Compound & Space group & Case & Functional & Result \\
\hline
N3 V1 W2 & Cm, #8 & - & HISS+SOC & mean density of states in a window of roughly ±0.2 eV centred on EF 0.425 states/eV per atom \\
Cu4 In1 Lu1 & F-43m, #216 & +3.6% biaxial strain in the (001) plane & DFT-r2SCAN & mean density of states in a window of roughly ±0.2 eV centred on EF 0.109 states/eV per atom; energy difference ΔE with respect to the unstrained lattice 21.96 meV per atom; direction-averaged in-plane stress σip (positive for tension) 6.149 GPa \\
Ni2In3 & P-3m1 & -1% biaxial strain in the (11-20) plane & r²SCAN+rVV10 & mean density of states in a window of roughly ±0.2 eV centred on EF 0.311 states/eV per atom; energy difference ΔE with respect to the unstrained lattice 2.331 meV per atom; direction-averaged in-plane stress σip (positive for tension) -2.136 GPa \\
C2 P2 Ti1 V3 & P3m1, #156 & - & DFT-PBEsol & mean density of states in a window of roughly ±0.2 eV centred on EF 0.356 states/eV per atom; modulus of rigidity (Hill average) 160.0 GPa; VRH Young's modulus 390.5 GPa; C11 390.3 GPa; C12 118.5 GPa; C13 168.1 GPa \\
Pt2 S1 Se5 Ta1 & P3m1, #156 & +1.6% biaxial strain in the (0001) plane & HSE06+D3(BJ) & mean density of states in a window of roughly ±0.2 eV centred on EF 0.236 states/eV per atom; energy difference ΔE with respect to the unstrained lattice 6.134 meV per atom; direction-averaged in-plane stress σip (positive for tension) 3.077 GPa \\
Cu5 In1 & C2/m, #12 & - & mBEEF & mean density of states in a window of roughly ±0.2 eV centred on EF 0.302 states/eV per atom \\
Mo1 Nb1 S6 V1 & Cm, #8 & - & MGGAC & mean density of states in a window of roughly ±0.2 eV centred on EF 0.359 states/eV per atom \\
Al1 B4 Mo1 & P6/mmm, #191 & -2.4% uniaxial strain along [1-100] & DFT-r2SCAN & mean density of states in a window of roughly ±0.2 eV centred on EF 0.349 states/eV per atom; energy difference ΔE with respect to the unstrained lattice 8.695 meV per atom; applied uniaxial stress (σ > 0 for tension) -13.69 GPa \\
Al1 Sc2 Zn1 & P4/mmm, #123 & +3% biaxial strain in the (110) plane & DFT-HSE06 & mean density of states in a window of roughly ±0.2 eV centred on EF 0.436 states/eV per atom; ⟨vF⟩ 4.649 10⁵ m/s; energy difference ΔE with respect to the unstrained lattice 18.88 meV per atom; direction-averaged in-plane stress σip (positive for tension) 4.947 GPa \\
Ba2 Cu3 S5 & Cmmm, #65 & +1% biaxial strain in the (001) plane & optB86b-vdW & mean density of states in a window of roughly ±0.2 eV centred on EF 0.343 states/eV per atom \\
SnGe2C & R3m & +1% biaxial strain in the (0001) plane & DFT-HSE06 & mean density of states in a window of roughly ±0.2 eV centred on EF 0.022 states/eV per atom \\
MoCo2B4 & Immm & - & r²SCAN+rVV10 & mean density of states in a window of roughly ±0.2 eV centred on EF 0.254 states/eV per atom \\
In1 Si2 & R-3m, #166 & - & r²SCAN+SOC & mean density of states in a window of roughly ±0.2 eV centred on EF 0.240 states/eV per atom; ⟨vF⟩ 12.33 10⁵ m/s \\
Mo1 S1 Se3 Ti1 & P3m1, #156 & - & LDA (VWN) & mean density of states in a window of roughly ±0.2 eV centred on EF 0.337 states/eV per atom \\
Pd7 V1 & I4/mmm, #139 & +1% uniaxial strain along [110] & DFT-HSE06 & mean density of states in a window of roughly ±0.2 eV centred on EF 0.420 states/eV per atom; energy difference ΔE with respect to the unstrained lattice 0.913 meV per atom; applied uniaxial stress (σ > 0 for tension) 1.831 GPa \\
Cd2 S1 Te1 & R-3m, #166 & at 2 GPa & r²SCAN+rVV10 & mean density of states in a window of roughly ±0.2 eV centred on EF 0.195 states/eV per atom; ⟨vF⟩ 4.781 10⁵ m/s \\